| formula | symmetry | functional | shear modulus [GPa] | Young's modulus [GPa] |
|---|---|---|---|---|
| tetragonal BaInO | P4/mmm, tetragonal | DFT (r2SCAN) | 20 | 53 |